Calculated properties

We ran DFT (r2SCAN) on Lu_{Zr} (site 2 of 2) in Zr2HfSiC4 in P3m1 (doped with 12.5% lutetium) and found that its length of lattice vector a is 3.463 Å, its c-axis length is 11.48 Å, its average bond length at the dopant site (4 nearest neighbors) is 2.266 Å and its volume change per atom is 0.559 %.